Na3SbS4 (space group I-43m), +1% uniaxial strain along [111] / rev-vdW-DF2 (remark: doubtful: the differences between the cells may be largely numerical noise or rounding) / energy relative to the unstrained cell: -0.574 meV/atom / uniaxial stress, positive in tension: -0.142 GPa
Ga2NAs (space group P3m1), +2.4% isotropic strain within the (0001) plane / r²SCAN / energy relative to the unstrained cell: 11.44 meV/atom / mean in-plane stress, positive in tension: 4.314 GPa
ordered Sn0.25Si0.25Ge0.5 (space group R-3m), +1.5% isotropic strain within the (0001) plane / GFN1-xTB (tight binding) / energy relative to the unstrained cell: 3.528 meV/atom / mean in-plane stress, positive in tension: 1.456 GPa
10H-SiC (space group P3m1), -1% axial strain in the [0001] direction / Vashishta (force field) / energy relative to the unstrained cell: 1.042 meV/atom / uniaxial stress, positive in tension: -3.147 GPa
Fe4TaHf (space group P6_3mc), +1.5% isotropic strain within the (0001) plane / PET-OMat-S (machine-learned potential) / energy relative to the unstrained cell: 3.894 meV/atom / mean in-plane stress, positive in tension: 3.196 GPa
HgCa2Sb (space group Fm-3m), +3% isotropic strain within the (111) plane / DFT-LDA (remark: doubtful) / energy relative to the unstrained cell: 12.21 meV/atom
ordered ZnSn0.5Si0.5O3 (space group R3), +2.25% [0001]/[1-100] shear strain / CHGNet 0.3.0 (machine-learned potential) / energy relative to the unstrained cell: 1.007 meV/atom / shear stress: 1.410 GPa
Cu2O (space group Pn-3m), +2.4% biaxial strain in the (111) plane, other dimensions held / GGA-PBEsol (remark: doubtful) / energy relative to the unstrained cell: 8.866 meV/atom
ordered Sc0.25In0.75N (space group Cm), +1.6% isotropic strain within the (001) plane / GGA-PBEsol / energy relative to the unstrained cell: 4.580 meV/atom / mean in-plane stress, positive in tension: 3.107 GPa
HfTeF2 (space group P4/mmm), -2% isotropic strain within the (001) plane / TPSS / energy relative to the unstrained cell: 16.38 meV/atom / mean in-plane stress, positive in tension: -5.173 GPa
bulk Janus 3R-MoSSe, +2% isotropic strain within the (0001) plane / SevenNet-0+D3(BJ) (machine-learned potential) / energy relative to the unstrained cell: 9.804 meV/atom / mean in-plane stress, positive in tension: 4.218 GPa
ordered Ga0.75Al0.25P0.5As0.5 (space group Pm), -1.6% isotropic strain within the (001) plane / DFT-LDA / energy relative to the unstrained cell: 5.919 meV/atom / mean in-plane stress, positive in tension: -2.890 GPa